Q: What does rev-vdW-DF2 give for the reaction Mo((CH3)3CN)2(N(CH3)2)2* → Mo((CH3)3CN)(N(CH3)2)2* + (CH3)3CN* on Mo(110) precovered with 9.1 NH per nm² (1.75 nm² of surface per periodic cell) (remark: this method missed its lab check on clean surfaces' barriers; the layer rearranges into a higher form than its reference, and a lower one may exist)?
A: The energy of the transition state relative to the gas-phase reactant is 0.32 eV.

Task: estimate the RPBE//rev-vdW-DF2 result for the surface reaction CH3CH2CH3_ads → CH3CH2CH2_ads + H_ads on single-crystal Ru(0001).
Answer: energy of the transition state relative to the gas-phase reactant 1.25 eV

Q: What does rev-vdW-DF2 give for the surface reaction RhCl(PF3)2_ads → Rh(PF3)2_ads + Cl_ads on single-crystal Rh(211) (remark: this method missed its lab check; it probably has a faster way to split)?
A: The energy of the transition state relative to the gas-phase reactant is -4.16 eV.

Task: estimate the rev-vdW-DF2 result for the decomposition of surface-bound C2H4 to surface-bound CH2CH and H on Ir(111) with 7.8 coadsorbed CH per nm² (1.03 nm² of surface per periodic cell) (remark: this method missed its lab check on clean surfaces' barriers; any barrier to entering the layer is left out).
Answer: energy of the transition state relative to the gas-phase reactant -0.49 eV